First-principles data

| Crystal | Space group | System | Theory | Remark | Result |
|---|---|---|---|---|---|
| Sn$_{2}$FeSr$_{3}$O$_{9}$ | P$\bar{3}$m1 | - | DFT-r2SCAN | - | lattice constant a 5.636 Å; lattice constant c 6.925 Å; density 6.102 g/cm³; mean distance to the nearest neighbour 2.128 Å; mean distance from Sr to its 12 nearest neighbours 2.822 Å |
| Ta$_{2}$AlLaO$_{8}$ | Cm | v$_\text{Ta}^{0}$ (site 2 of 2), 48-atom simulation cell | DFT (LDA) | - | calculated widest gap near the Fermi level 2.543 eV; calculated gap between filled and empty levels 0.531 eV |
| PtCaSr | F$\bar{4}$3m | v$_\text{Pt}^{0}$, 48-atom simulation cell | DFT-r2SCAN | doubtful: the moment doesn't fit the electron count, so bands are partly filled on this k-mesh | net spin moment of the cell 1.25 μB; largest spin moment on one atom 0.033 μB |
| (11$\bar{2}$0)-oriented Co$_{2}$Rh$_{3}$Ru$_{3}$ surface | R$\bar{3}$m | 5.3 Å thick film | DFT-PBEsol | - | work function 4.71 eV |
| AlOsMoLi | F$\bar{4}$3m | Cd$_\text{Al}$, 1-in-8 replacement | optB86b-vdW | - | density of states within about 0.4 eV of the Fermi level 0.331 states/eV per atom |
| (100)-oriented CuAsO$_{4}$ surface | I4$_{1}$md | 9.5 Å thick film | PBEsol+DMFT | - | calculated band gap 0.00 eV |
| CaSrNCl | R3m | - | DFT (LDA) | doubtful | hole mass (harmonic mean over directions) 2.540 m_e |
| ordered In$_{0.625}$Al$_{0.375}$As | Pm | v$_\text{Al}^{0}$ (site 3 of 3), 32-site supercell, all Δμ = 0 relative to the elemental phases | DFT (LDA) | - | formation energy 3.68 eV |